Computed values

1. V(NEtMe)4 adsorbed on bare Cu(111), molecularly adsorbed at 0.67 per nm²: rev-vdW-DF2 (remark: the same calculation in r2SCAN+rVV10 missed its lab check) ΔE_ads (negative means binding) -1.17 eV
2. SiH4 on dehydrated amorphous SiO2 with strained, exposed Si and 1.4 free OH/nm², molecularly adsorbed at 0.69 per nm²: RPBE-D3//r²SCAN+rVV10 (remark: the same calculation in r2SCAN+rVV10 missed its lab check; one small patch, and a learned potential made the glass; the surface is metastable, as it has a lower form; at best metastable, as a reacted form is lower in r2SCAN+rVV10) ΔE_ads (negative means binding) -0.23 eV
3. AlMe3 adsorbed on Si(111), with one Cl on each top Si atom, coverage 0.87 per nm², intact: HSE06-D3//r²SCAN+rVV10 (remark: not checked against measurements; counts from the monomer, though the vapour can be largely dimers; at best metastable, as a reacted form is lower in r2SCAN+rVV10) ΔE_ads (negative means binding) -0.41 eV
4. AlHMe2 adsorbed on bare anatase TiO2(101), molecularly adsorbed at 0.86 per nm²: r²SCAN+rVV10 (remark: not checked against measurements; counts from the monomer, though the vapour can be largely dimers) ΔE_ads (negative means binding) -2.00 eV